DFT results

Within r2SCAN, EuGa2 (P6/mmm) is found to have a computed band-gap energy of 0.00 eV.
Within HSE06, LaVSe3 (Pnma) is found to have a computed band-gap energy of 0.68 eV.